First-principles data

compound & symmetry & method & DOS at the Fermi level [per eV per atom] \\
\hline
Ba2CuAl4Si3 & P-4m2 & r2SCAN & 0.27 \\